DFT results

Compound & Space group & System & lab value & Functional & Remark & Result \\
\hline
VAsO$_{5}$ (vanadyl arsenate) & P4/nmm & - & - & r²SCAN+D3(BJ) & - & harmonic mean of the directional hole effective masses 1.759 m₀ \\
Y$_{3}$PtAg$_{2}$ & P4/mmm & - & - & r²SCAN+SOC & - & V/N 22.8 A^3/atom \\
Ba$_{2}$Sr$_{2}$Pd & P4/mmm & - & - & LDA & doubtful: the cell isn't fully relaxed & formation energy from the elements -0.17 eV per atom \\
CoPdAgIn & Pmmm & - & - & AM05+SOC & - & calculated band-gap energy 0.00 eV \\
Sc$_{4}$SSe$_{3}$Te$_{2}$ & R3m & - & - & HISS & - & calculated direct gap E$_{g}$,dir 2.318 eV \\
AlSb3S2Se4 & Cm & - & - & r2SCAN & - & V/N 38.0 A^3/atom \\
Ge$_{4}$Sn$_{2}$S$_{4}$TeSe & Cm & -1% biaxial strain in the (001) plane & - & PET-MAD-S 1.6 (machine-learned potential) & doubtful: it relaxed to a cell whose proportions differ from the given one's by over 8% & strain energy 0.852 meV atom⁻¹; mean in-plane stress (negative in compression) -0.573 GPa \\
Nb$_{2}$GaC (niobium gallium carbide) & R$\bar{3}$m & - & - & r2SCAN & - & electrical resistivity at 300 K 33.3 μΩ-cm \\
In$_{3}$Sc$_{2}$Au$_{2}$Zn & P$\bar{4}$m2 & on the lattice of Mg3Sc2Au2Zn & - & BLYP & - & N(E) within ~0.2 eV of E$_{F}$ 0.477 states/eV per atom \\
cubic cadmium sulfide & F$\bar{4}$3m & +3% shear strain between [110] and [001] & unstrained CdS (P63mc): thermal conductivity 0.2 W/(cm K) (300 K) & r2SCAN & - & lowest q = 0 optical phonon frequency ν$_{opt}$ (minus sign if imaginary) 228.8 1/cm; average κ$_{L}$ at room temperature 14.81 W/mK; orientation-averaged phonon thermal conductivity at room temperature for isotopically pure material 15.59 W/mK \\
La$_{4}$N$_{2}$S$_{3}$ & C2/c & -3% uniaxial strain along [010] & - & r2SCAN & - & static k value 19.9 \\
CsLiAg2Te2 & P-3m1 & - & - & r²SCAN+D3(BJ) & - & electron effective mass m* 0.16 m₀ \\
Lu2TaNbSe8 & C2 & - & - & r²SCAN+SOC & doubtful: the gap is so narrow that the bands may be crossed or inverted & calculated direct gap E$_{g}$,dir 0.428 eV \\
BaSr$_{2}$As$_{2}$ & P$\bar{3}$m1 & - & - & N12 & - & V/N 35.4 A^3/atom \\
SnBiTe$_{3}$ & R$\bar{3}$ & - & - & rVV10 & - & Voigt–Reuss–Hill shear modulus 12.75 GPa; E$_{Hill}$ 32.96 GPa; single-crystal elastic constant C11 53.29 GPa; single-crystal elastic constant C12 17.37 GPa; single-crystal elastic constant C13 17.61 GPa; single-crystal elastic constant C33 32.87 GPa \\
Zr$_{3}$TiNb$_{2}$N$_{6}$ & C2/m & - & - & SevenNet-0 (machine-learned potential) & - & bulk modulus B$_{0}$ 289 GPa \\